amorphous In-Zn-O with In:Zn = 1:5, Zn atom (bonded to 4 O; to 5 O without the defect; 3.32 Å from the defect) at an O vacancy holding two H (charge 0; as two H on metals; the missing O was bonded to 2 In and 2 Zn; nearest metals Zn at 1.9 Å, In at 2.2 Å, In at 2.5 Å, Zn at 2.7 Å and Zn at 3.6 Å) by r2SCAN (remark: such values missed their lab check; a learned potential made the glass) -> ⁶⁷Zn quadrupolar coupling constant C_Q 25.9 MHz, electric-field-gradient (EFG) asymmetry η 0.27